First-principles data

compound; symmetry; functional; result
BaSc21B24Sb6N6; P-62m; GGA-PBEsol; "density 4.67 g/cm³; energy above competing phases 39 meV/atom; states at Fermi level 0.30 per eV per atom"
LiCuO2; P-1; r2SCAN+U; "density 4.64 g/cm³; energy above competing phases 20 meV/atom"